ordered BaSe0.2S0.8 (Immm); DFT-HSE06; theoretical min. direct gap 3.03 eV; theoretical band gap with SOC 2.91 eV
Na3Y2PuS6 (C2/m); DFT-HSE06; theoretical min. direct gap 2.77 eV